First-principles data

Within DFT (LDA), TiO₂ crystallized in the anatase phase (C2/m phase, (101) film, biaxial strain of -2%) (remark: not checked against measurements) is found to have an E(strained) − E(stress-free) of 24.5 meV per formula unit and a mean of the two in-plane principal stresses (tension taken as positive) of -5.9 GPa.